Simulation summary

According to DFT-r2SCAN, the (10-14) surface of Sc2ZnO [R-3m] has an electron work function of 3.09 eV.